Calculated properties

Task: estimate the r²SCAN on r²SCAN+rVV10 geometries result for the reaction As-Se + HCl → As-Cl + H-Se of one molecule with one As-Se bond in vitreous As2Se3 (mean over 3 typical bonds) (remark: barely checked against measurements; a learned potential made the glass; probably about 0.2 eV too low, to judge by coupled cluster on molecules; many such bonds gave no path; at some sites it includes a lasting rearrangement of the glass; at some sites a higher saddle may lie on the way).
Answer: ETS (vs. free gas + empty glass) 1.31 eV

Task: estimate the r²SCAN+rVV10 result for the etch step (*Si)(*SiF)2SiF + Cl(g) → (*Si)(*SiF)SiClF + *SiF• (Cl• breaking the Si-Si chain bond) on Si(110) with a single fluorine atom chemisorbed on each first-layer silicon atom (1.25 nm² cell) (remark: this method missed its lab check on barriers; a barrierless path may exist; a lower path may exist; any barrier to the etchant's arrival is left out; other bonds change too; semilocal DFT tends to lower or remove radicals' barriers; the saddle covers only a later part of the step; the saddle may be that of another motion; without the halogen atom's spin-orbit coupling).
Answer: barrier height relative to the separated reactants -0.15 eV

Task: estimate the PBE0-D3(BJ) on r²SCAN+rVV10 geometries result for the reaction Zn-O + NH3 → Zn-NH2 + H-O of one molecule with one Zn-O bond in amorphous ZnSnO3 (lowest found in a search over such bonds) (remark: barely checked against measurements; a learned potential made the glass; probably about 0.2 eV too low, to judge by coupled cluster on molecules; the search is unsure in glasses with a metal; the energy may include a settling of the glass; a higher saddle may lie on the way).
Answer: ETS (vs. free gas + empty glass) 0.59 eV

Q: What does HSE06-D3(BJ)//r²SCAN+rVV10 give for the reaction La-O-H* + ZnEt2 → La-O-ZnEt* + C2H6 (next cycle's ligand exchange; following O-H* + LaCp3 → O-La(C5H5)2* + CpH and then O-La(C5H5)2* + H2O → O-La(C5H5)(OH)* + CpH and then O-La(C5H5)(OH)* + H2O → O-La(OH)2* + CpH; the grafted La is bonded to two O and two OH of the surface) on (101) face of α-cristobalite (SiO2) bearing 4.9 single silanols (≡Si–OH) per square nanometre (1.63 nm² cell) (remark: r2SCAN+rVV10 missed its lab check on barriers; a higher saddle may lie on the way; the starting surface has a lower form)?
A: The ETS relative to the separated reactants is -0.61 eV and the transition-state energy relative to the adsorbed products is 1.94 eV.

Q: What does r²SCAN+rVV10 give for the reaction W-O + H2S → W-SH + H-O of one molecule with one W-O bond in vitreous WO3 (lowest found in a search over such bonds) (remark: barely checked against measurements; a learned potential made the glass; its cells are open ones, with large voids; probably about 0.2 eV too low, to judge by coupled cluster on molecules; the search is unsure in glasses with a metal; the attacked bond doesn't fully break)?
A: The ETS (vs. free gas + empty glass) is -0.28 eV.